- rhombohedral YInS₂ (R3̄m, #166): r²SCAN+rVV10 average volume per atom 25.3 Å^3/atom
- hexagonal LaRu₂Al₃ (P6/mmm, #191): r²SCAN average volume per atom 18.0 Å^3/atom